Computed values

5-atom tin cluster adsorbed on the α-cristobalite SiO₂(101) surface bearing 2.4 trimethylsiloxy and 2.4 OH groups per nm², lowest form found, unreacted with the surface by DFT-PBEsol (remark: the same calculation in r2SCAN+rVV10 missed its lab check; may include a change of the surface itself; the program warned about an electronic state; a cluster changed between flat and heaped in this method; the flat form isn't level) -> cohesive energy per atom of the adsorbed cluster, including its bonding to the surface, vs. free atoms (positive = bound) 2.73 eV